DFT results

BeHg3SeTe3 (space group #38), external pressure of 3 GPa by TASK -> optical transition energy (median) 4.027 eV
InSiTe3 (space group #162), sheared by +1.5% between the [11-20] and [1-100] axes by rev-vdW-DF2 -> optical transition energy (median) 2.693 eV, ΔE vs. the undeformed cell 0.530 meV atom⁻¹, shear stress σs 0.363 GPa
NaF5 (sodium fluoride) (space group #141), external pressure of 5 GPa by DFT-r2SCAN -> optical transition energy (median) 1.566 eV
thortveitite-type Ge2O7Sc2 (space group #12), external pressure of 9 GPa by BEEF-vdW -> optical transition energy (median) 8.600 eV
Ba2In2O5 (space group Ima2) by DFT-PBEsol -> optical transition energy (median) 7.230 eV
As4CsN3O6 (space group #191) by rev-vdW-DF2 -> optical transition energy (median) 7.028 eV, mh* (harmonic average over directions) 2.717 m_e
BaLi2O4Si (space group #121), +2% (100) biaxial strain by DFT-r2SCAN -> optical transition energy (median) 11.40 eV, ΔE vs. the undeformed cell 3.433 meV atom⁻¹, average in-plane stress (tensile positive) 2.467 GPa
SnTe (tin telluride) (space group #62) by HSE06+BSE -> optical transition energy (median) 2.287 eV
MoS2 (molybdenum sulfide) (space group #187) by TASK -> optical transition energy (median) 4.423 eV
GeLu4O14Si3 (space group #166) by DFT-PBEsol (remark: doubtful: two programs disagree under PBEsol) -> optical transition energy (median) 10.21 eV
Al4CO4 (space group #36), [100] axis strained by +1%, remaining dimensions unchanged by DFT-r2SCAN -> optical transition energy (median) 9.692 eV, ΔE vs. the undeformed cell 1.050 meV atom⁻¹, uniaxial stress (+ tensile, − compressive) 2.986 GPa
Zr2Pd2InP (zirconium palladium indium phosphide) (space group #122), +1.5% (100) biaxial strain by DFT-r2SCAN -> optical transition energy (median) 2.627 eV, ΔE vs. the undeformed cell 4.841 meV atom⁻¹, average in-plane stress (tensile positive) 2.593 GPa
Ti4Co3IrAs4 (titanium cobalt iridium arsenide) (space group #215) by mBJ -> optical transition energy (median) 3.239 eV
LaHfSbO6 (space group P312), +1% biaxial strain in the (11-20) plane by LAK -> optical transition energy (median) 9.487 eV, ΔE vs. the undeformed cell 1.545 meV atom⁻¹, average in-plane stress (tensile positive) 1.976 GPa
Sc2Al3InN6 (scandium aluminum indium nitride) (space group #1) by DFT-PBEsol -> optical transition energy (median) 5.985 eV
C2HfSi (space group #160), +0.75% strain applied along the [0001] axis by DFT-PBEsol -> optical transition energy (median) 3.980 eV, ΔE vs. the undeformed cell 0.742 meV atom⁻¹, uniaxial stress (+ tensile, − compressive) 2.497 GPa